DFT results

- CoAu<sub>3</sub> (Pm-3m, no. 221): PET-OMat-S (machine-learned potential) (remark: not the ground state) Hill shear modulus 20.49 GPa, E<sub>VRH</sub> 58.48 GPa, C<sub>11</sub> 147.7 GPa, C<sub>12</sub> 125.8 GPa, C<sub>44</sub> 31.12 GPa, Poisson's ratio (Voigt–Reuss–Hill average) 0.427
- CO2 (I-42d): GGA-PBEsol Hill shear modulus 127.7 GPa, E<sub>VRH</sub> 297.7 GPa, C<sub>11</sub> 312.9 GPa, C<sub>12</sub> -21.23 GPa, C<sub>13</sub> 122.8 GPa [experimental value: CO2 (solid, Pa-3): Young's modulus 13.12 GPa (80 K)]
- MgCd<sub>2</sub>Sn<sub>2</sub>Se<sub>5</sub> (R-3m, no. 166): r²SCAN Hill shear modulus 28.61 GPa, E<sub>VRH</sub> 74.37 GPa, C<sub>11</sub> 98.82 GPa, C<sub>12</sub> 42.07 GPa, C<sub>13</sub> 44.73 GPa
- Rb2LaLuTe4 (P2/m): SevenNet-0 (machine-learned potential) Hill shear modulus 10.33 GPa, E<sub>VRH</sub> 26.80 GPa, Poisson's ratio (Voigt–Reuss–Hill average) 0.298, longitudinal sound velocity v<sub>l</sub> (polycrystalline) 2.614 km/s, speed of sound (shear waves, polycrystal) 1.403 km/s, Debye temperature from elastic constants 137.1 K
- C<sub>4</sub>H<sub>5</sub>NO<sub>4</sub>Se (P-1, no. 2): rVV10 Hill shear modulus 4.72 GPa, E<sub>VRH</sub> 12.63 GPa, Poisson's ratio (Voigt–Reuss–Hill average) 0.338
- Mn2N (Pnnm): PET-OMat-S (machine-learned potential) Hill shear modulus 90.12 GPa, E<sub>VRH</sub> 218.2 GPa, Poisson's ratio (Voigt–Reuss–Hill average) 0.211, longitudinal sound velocity v<sub>l</sub> (polycrystalline) 5.921 km/s, speed of sound (shear waves, polycrystal) 3.584 km/s, Debye temperature from elastic constants 551.6 K
- Ag<sub>2</sub>CuAsO<sub>4</sub> (P1, no. 1): MACE-MPA-0 (machine-learned potential) Hill shear modulus 16.04 GPa, E<sub>VRH</sub> 44.04 GPa, Poisson's ratio (Voigt–Reuss–Hill average) 0.373, longitudinal sound velocity v<sub>l</sub> (polycrystalline) 3.616 km/s, speed of sound (shear waves, polycrystal) 1.629 km/s, Debye temperature from elastic constants 225.1 K
- ordered Hg<sub>0.5</sub>Zn<sub>0.5</sub>Te (P6<sub>3</sub>mc, no. 186): Stillinger-Weber (force field) Hill shear modulus 17.08 GPa, E<sub>VRH</sub> 45.81 GPa, C<sub>11</sub> 77.63 GPa, C<sub>12</sub> 38.72 GPa, C<sub>13</sub> 32.91 GPa, C<sub>33</sub> 69.34 GPa
- Mn<sub>2</sub>CoN (P-6m2, no. 187): SevenNet-0 (machine-learned potential) Hill shear modulus 38.53 GPa, E<sub>VRH</sub> 107.0 GPa, C<sub>11</sub> 217.6 GPa, C<sub>12</sub> 156.4 GPa, C<sub>13</sub> 104.5 GPa, C<sub>33</sub> 275.0 GPa
- HgInAsS (R3m, no. 160): r²SCAN Hill shear modulus 22.20 GPa, E<sub>VRH</sub> 58.88 GPa, C<sub>11</sub> 89.69 GPa, C<sub>12</sub> 39.32 GPa, C<sub>13</sub> 36.89 GPa, C<sub>33</sub> 103.6 GPa
- CaLaAlSn (Amm2, no. 38): PET-MAD-S 1.6 (machine-learned potential) Hill shear modulus 27.22 GPa, E<sub>VRH</sub> 68.81 GPa, Poisson's ratio (Voigt–Reuss–Hill average) 0.264, longitudinal sound velocity v<sub>l</sub> (polycrystalline) 4.340 km/s, speed of sound (shear waves, polycrystal) 2.457 km/s, Debye temperature from elastic constants 262.1 K
- Cd<sub>3</sub>CaO<sub>4</sub> (Cmmm, no. 65): GGA-PBEsol Hill shear modulus 53.72 GPa, E<sub>VRH</sub> 142.5 GPa, Poisson's ratio (Voigt–Reuss–Hill average) 0.326, longitudinal sound velocity v<sub>l</sub> (polycrystalline) 5.464 km/s, speed of sound (shear waves, polycrystal) 2.776 km/s
- LaCrO₄ (I4₁/a, No. 88): PET-OMat-S (machine-learned potential) Hill shear modulus 39.34 GPa, E<sub>VRH</sub> 106.3 GPa, C<sub>11</sub> 180.5 GPa, C<sub>12</sub> 107.9 GPa, C<sub>13</sub> 84.64 GPa, C<sub>33</sub> 160.2 GPa
- TaTiSi<sub>2</sub> (R-3m, no. 166): PET-MAD-S 1.6 (machine-learned potential) Hill shear modulus 54.53 GPa, E<sub>VRH</sub> 144.7 GPa, C<sub>11</sub> 215.3 GPa, C<sub>12</sub> 79.33 GPa, C<sub>13</sub> 124.3 GPa, C<sub>33</sub> 167.0 GPa
- Cs<sub>3</sub>PSeS<sub>2</sub> (Cc, no. 9): PET-MAD-S 1.6 (machine-learned potential) Hill shear modulus 6.47 GPa, E<sub>VRH</sub> 16.58 GPa, highest phonon frequency at q = 0 for the cell used in the calculation 442.7 cm⁻¹, ΔE relative to the Cm ordered structure (67% unlike pairs) -1.397 meV per atom, Poisson's ratio (Voigt–Reuss–Hill average) 0.281, longitudinal sound velocity v<sub>l</sub> (polycrystalline) 2.366 km/s
- Hf<sub>7</sub>Co<sub>6</sub> (R-3m, no. 166): MACE-MPA-0 (machine-learned potential) Hill shear modulus 53.54 GPa, E<sub>VRH</sub> 143.8 GPa, C<sub>11</sub> 258.4 GPa, C<sub>12</sub> 96.39 GPa, C<sub>13</sub> 102.7 GPa, C<sub>33</sub> 256.6 GPa
- Al<sub>5</sub>PAs<sub>3</sub>Sb (C222, no. 21), C2 order with 40% unlike pairs: MACE-MPA-0 (machine-learned potential) Hill shear modulus 34.23 GPa, E<sub>VRH</sub> 89.49 GPa, highest phonon frequency at q = 0 for the cell used in the calculation 381.7 cm⁻¹, Poisson's ratio (Voigt–Reuss–Hill average) 0.307, empirically estimated Vickers hardness 5.169 GPa, longitudinal sound velocity v<sub>l</sub> (polycrystalline) 5.869 km/s
- LiOsBi2O6 (R3): SevenNet-0 (machine-learned potential) Hill shear modulus 24.10 GPa, E<sub>VRH</sub> 62.71 GPa, C<sub>11</sub> 109.5 GPa, C<sub>12</sub> 59.32 GPa, C<sub>13</sub> 26.22 GPa, C<sub>33</sub> 63.37 GPa
- AgAu3Al4O8 (R-3m): SevenNet-0 (machine-learned potential) Hill shear modulus 57.51 GPa, E<sub>VRH</sub> 154.8 GPa, C<sub>11</sub> 254.5 GPa, C<sub>12</sub> 88.14 GPa, C<sub>13</sub> 108.5 GPa, C<sub>33</sub> 445.4 GPa
- Hf<sub>4</sub>BC<sub>3</sub> (Pm-3m, no. 221): SevenNet-0 (machine-learned potential) Hill shear modulus 142.2 GPa, E<sub>VRH</sub> 356.1 GPa, C<sub>11</sub> 544.5 GPa, C<sub>12</sub> 87.62 GPa, C<sub>44</sub> 102.5 GPa, Poisson's ratio (Voigt–Reuss–Hill average) 0.253
- Mo2N (P-31m): MACE-MPA-0 (machine-learned potential) Hill shear modulus 82.90 GPa, E<sub>VRH</sub> 227.1 GPa, C<sub>11</sub> 384.3 GPa, C<sub>12</sub> 229.1 GPa, C<sub>13</sub> 247.2 GPa, C<sub>33</sub> 401.8 GPa [experimental value: Mo2N (fcc, Fm-3m): Young's modulus 401 GPa (film, nanoindentation)]
- YIrIn (C2/m): PET-OMat-S (machine-learned potential) (remark: doubtful: it relaxed to a cell whose proportions differ from the given one's by over 8%) Hill shear modulus 31.06 GPa, E<sub>VRH</sub> 81.96 GPa, Poisson's ratio (Voigt–Reuss–Hill average) 0.319, longitudinal sound velocity v<sub>l</sub> (polycrystalline) 3.500 km/s, speed of sound (shear waves, polycrystal) 1.803 km/s, Debye temperature from elastic constants 211.6 K
- Cu6AlSn (P-6m2): SevenNet-l3i5 (machine-learned potential) Hill shear modulus 28.25 GPa, E<sub>VRH</sub> 78.63 GPa, C<sub>11</sub> 155.6 GPa, C<sub>12</sub> 104.0 GPa, C<sub>13</sub> 100.4 GPa, C<sub>33</sub> 168.0 GPa
- Hg<sub>3</sub>Mg<sub>5</sub>S<sub>7</sub>Se (P3m1, no. 156): PET-MAD-S 1.6 (machine-learned potential) Hill shear modulus 17.09 GPa, E<sub>VRH</sub> 46.46 GPa, C<sub>11</sub> 78.64 GPa, C<sub>12</sub> 47.47 GPa, C<sub>13</sub> 39.02 GPa, C<sub>33</sub> 86.70 GPa